Simulation summary

Task: estimate the DFT (PBEsol) result for AsRhZr in F4̄3m.
Answer: hole effective mass (harmonic mean over directions) 0.367 m_0, GH 62.35 GPa, Young's modulus E in the Hill approximation 165.9 GPa, C11 227.6 GPa and C12 130.9 GPa

Task: estimate the r2SCAN+D3(BJ) result for Cu₂Se₃Zr in P2₁/m (remark: doubtful).
Answer: hole effective mass (harmonic mean over directions) 0.766 m_0